## monoclinic ScTaSb2Cl2 in No. 10, at 4 GPa
r2SCAN+SOC results
density of states within about 0.2 eV of the Fermi level: 0.441 states/eV per atom

## ZrNbSiGe in Pmm2
PET-OMAD-S (machine-learned potential) results
energy of formation: -0.5 eV per atom

## tetragonal Cu2YGaS4 in No. 82, on the lattice of Cu2InGaS4
DFT (LDA) results
calculated band gap: 1.3 eV

## monoclinic HfTi2IrSi4 in No. 6, -1.5% biaxial strain in the (001) plane
DFT-PBE results
density of states within about 0.2 eV of the Fermi level: 0.493 states/eV per atom